Simulation summary

PBEsol predicts that a selenium substitutional on chlorine (Se_Cl) in CsCl-type potassium chloride (1/16 substitution) has a total magnetic moment per cell of 0.996 Bohr magnetons. PBE gives an antimony substitutional on tin (Sb_Sn) in TiSnO4 (I-4m2) (1/5 substitution) (remark: doubtful: the moment doesn't fit the electron count, so bands are partly filled on this k-mesh) a total magnetic moment per cell of 0.703 Bohr magnetons and a maximum site-projected spin moment of 0.132 Bohr magnetons. LDA gives a neutral vacancy on the zirconium sublattice (V_Zr) (4-fold site) in HfZr2SiO8 (I-4) (24-site supercell) a total magnetic moment per cell of 4 Bohr magnetons and a maximum site-projected spin moment of 0.568 Bohr magnetons. LAK predicts that a neutral In vacancy in InGaZnO4 (R3m) (28-atom cell) has a total magnetic moment per cell of 3 Bohr magnetons and a maximum site-projected spin moment of 0.485 Bohr magnetons. PBE+D3(BJ) gives Hg substituting for B in Mg3B2O6 (Pnnm) (25% Hg) a total magnetic moment per cell of 1 Bohr magnetons and a maximum site-projected spin moment of 0.197 Bohr magnetons. rSCAN predicts that a neutral P vacancy in B2NP (P3m1) (36-atom cell) has a total magnetic moment per cell of 1 Bohr magnetons and a maximum site-projected spin moment of 0.161 Bohr magnetons. PBE predicts that a neutral Ga vacancy in GaAs (P3m1) (36-atom cell) (remark: doubtful) has a total magnetic moment per cell of 0.249 Bohr magnetons and a maximum site-projected spin moment of 0.033 Bohr magnetons. r2SCAN+D3(BJ)-ATM predicts that S substituting for P in Sr3BPO3 (P63/mmc) (12.5% S) (remark: doubtful) has a total magnetic moment per cell of 0.250 Bohr magnetons and a maximum site-projected spin moment of 0.004 Bohr magnetons.